Calculated properties

HSE06 run on In6PSb5(100) slab (space group C2, monoclinic), slab thickness = 6.8 Å finished: calculated Eg^dir = 0.823 eV
sX-LDA run on KYTe2 (space group R-3m), (10-10) surface, 5.1 Å film finished: valence band maximum below the vacuum level = 4.3 eV
MACE-MPA-0 (machine-learned potential) run on ordered In0.8Ga0.2As(100) slab (space group I-4m2, tetragonal), slab thickness = 8.5 Å finished: E_surf = 0.5 J/m^2
r2SCAN run on A15 V3Pd (space group Pm-3n), Zn substituting for V, 16.7% Zn finished: mean dopant-site bond length (CN = 14) = 2.763 Å, volume change per atom = 0.076 %
r2SCAN run on BiSn6In6Cu8Sb3 (space group Pm, monoclinic) finished: ρ = 7.772 g/cm³, mean nearest-neighbour distance = 2.739 Å, a = 7.893 Å, b lattice parameter = 4.519 Å, unit-cell parameter c = 15.13 Å, lattice parameter β (conventional cell) = 100.4 deg
HSE06 run on AuPtSc (space group I4mm, tetragonal), Ti atom occupying a Sc lattice site (Ti_Sc), 11.1% Ti doping finished: electronic density of states near the Fermi level (within about 0.4 eV) = 0.376 states/eV per atom
WC run on Pt2Nb, slab model of the (110) surface, around 10 angstroms thick, outermost niobium swapped out for tantalum finished: workfunction = 5.0 eV
r²SCAN+D4 run on InGa6AlN8 (space group P3m1), neutral N vacancy (site 7 of 8), 48-atom cell (remark: doubtful: the moment doesn't fit the electron count, so bands are partly filled on this k-mesh) finished: calculated max. energy gap near EF = 1.301 eV, calculated HOMO-LUMO energy gap ΔEHL = 0.000 eV
PET-OMat-S (machine-learned potential) run on FeMnYSi2(100) slab (space group I-4m2, tetragonal), slab thickness = 7.7 Å finished: E_surf = 1.9 J/m^2
PBEsol run on AgPt5Mg6(001) slab (space group P2/m, monoclinic), slab thickness = 6.8 Å finished: workfunction = 4.3 eV
r2SCAN run on Al2Pd3Hf(10-10) slab (space group P-3m1, trigonal), slab thickness = 3.8 Å finished: electronic density of states near the Fermi level (within about 0.2 eV) = 0.684 states/eV per atom
PBEsol run on Ta5Sb (space group P2/m, monoclinic) finished: volume = 18 Å^3/atom
HSE06 run on Bi2Pd3S2 (space group I213, cubic), neutral Bi interstitial (Bi_i), 28-atom simulation cell finished: electronic density of states near the Fermi level (within about 0.4 eV) = 0.274 states/eV per atom
MACE-MPA-0 (machine-learned potential) run on GaAg2SrGe (space group I4mm, tetragonal) finished: volume = 22 Å^3/atom
r²SCAN+rVV10 run on WMnCa2N4 (space group Pmn21, orthorhombic), neutral antisite Mn on the Ca sublattice (Mn_Ca), 32-atom simulation cell finished: calculated max. energy gap near EF = 1.609 eV, calculated HOMO-LUMO energy gap ΔEHL = 1.609 eV
HSE06 run on AlRh2Mg2 (space group P4/mbm, tetragonal) finished: calculated band gap Eg = 0.0 eV
mBEEF run on AlGaCaS4 (space group C2/c, monoclinic), Sn atom occupying a Ga lattice site (Sn_Ga), 1 out of 6 (remark: doubtful: it includes the strain energy of another functional's geometry) finished: substitution energy = 1.7 eV
MACE-MPA-0 (machine-learned potential) run on Pt5Fe4 (space group I4/mmm, tetragonal) finished: elastic stiffness coefficient c44 = 122.0 GPa, highest Gamma-point phonon wavenumber of the calculated cell = 214.6 cm^-1, Poisson's ratio (Voigt–Reuss–Hill average) = 0.313, polycrystalline P-wave velocity = 4.609 km s⁻¹, transverse wave speed cT in a polycrystalline solid = 2.404 km s⁻¹, Debye temperature from elastic wave velocities = 329.5 K
optB86b-vdW run on Ni2SeS3, sheet finished: valence band maximum below the vacuum level = 5.5 eV
PBEsol run on Sc2NbPt9 (space group P4/mmm), Ir substituting for Pt (site 2 of 4), 1 in 18 finished: substitution energy = 0.8 eV
PBEsol run on Rh, (0001) film, about 13 Å thick, with Pd for the outermost Rh finished: workfunction = 5.2 eV
PBEsol+U run on tetragonal rutile VO2(100) slab, slab thickness = 9.1 Å finished: net magnetization = 0.3 Bohr magnetons per atom
HSE06 run on MnKRbF6 (space group F-43m, cubic) finished: volume = 17 Å^3/atom
PBEsol run on BiCu3Ba2O6 (space group P4/mmm, tetragonal), neutral Cu vacancy defect (Vac_Cu) (10-fold site), relative to the pure elements, supercell of 48 atoms finished: E_form = 1.7 eV
PBEsol run on Pb4MgS2Se3 (space group R3m, rhombohedral) finished: E_form = -0.7 eV per atom
r²SCAN+SOC run on ordered Ba0.8Ca0.2Te (space group R-3m, rhombohedral) finished: hole eff. mass (directional harmonic avg.) = 0.411 m0
HISS+SOC run on PtPdCu2 (space group Fm-3m), (110) surface, 6.3 Å film (remark: doubtful) finished: electronic density of states near the Fermi level (within about 0.2 eV) = 0.447 states/eV per atom
PET-MAD-S 1.6 (machine-learned potential) run on Sc2ZrGaN (space group P4/mmm), neutral N interstitial, 40-atom cell, from the pure elements finished: E_form = -2.1 eV
r²SCAN+SOC run on Co8NbTi3 (space group Cm, monoclinic), Ta atom occupying a Ti lattice site (Ta_Ti) (next to 12 Co and 4 Ti), 1 out of 9 (remark: doubtful: the cells may differ in a second way, such as a distortion that only some of them made, so their differences needn't come from the stated change) finished: electronic density of states near the Fermi level (within about 0.4 eV) = 1.288 states/eV per atom
r²SCAN+SOC run on Sc5As4Se (space group C2/m, monoclinic), Bi atom occupying an As lattice site (Bi_As) (site 2 of 2), 1 out of 12 finished: electronic density of states near the Fermi level (within about 0.4 eV) = 0.237 states/eV per atom
r2SCAN run on ZnCu3Mg2 (space group P63/mmc, hexagonal), Al atom occupying a Zn lattice site (Al_Zn), 1 out of 6 finished: a = 5.034 Å, unit-cell parameter c = 7.888 Å, mean dopant-site bond length (CN = 6) = 2.466 Å, volume change per atom = 0.198 %
PET-OMat-S (machine-learned potential) run on ZrMnZn2Cu2 (space group Imm2) finished: volume = 15 Å^3/atom